Calculated properties

strontium bismuth oxide (SrBi2O6) [#193] / r²SCAN / highest polar longitudinal frequency: 586 cm-1